Simulation summary

bixbyite In2O3 [No. 206], Mg atom occupying an In lattice site, C2-symmetric In site, charge -1 by r2SCAN → Mg–O distance to the 2 nearest O neighbors 2.09 Å, Mg–O stretching force constant for the 2 nearest O neighbors 2.0 eV/Å², d(Mg–O) for the 3rd–4th nearest O atoms 2.19 Å, Mg–O bond-stretching force constant k (3rd–4th closest O atoms) 0.2 eV/Å², interatomic distance r between Mg and its 5th–6th closest O atoms 2.21 Å, Mg–O stretching force constant for the 5th to 6th nearest O atoms 0.0 eV/Å²